DFT results

Formula & Symmetry & System & Theory & Result \\
\hline
TlInI2 & Fm-3m & carriers: electrons & a calculation of masses (PBEsol's bands fitted to HSE06's, with spin-orbit coupling) & min[E$_{CB2}$(k) − E$_{CB1}$(k)] for k near the CBM (HSE06) 0.65 eV; HSE06 limited electron DOS mass 0.26 m₀ \\
hexagonal GaCs$_{3}$Te$_{3}$ & P6$_{3}$/m & - & r2SCAN meta-GGA & cell volume per atom 56.3 Å^3/atom \\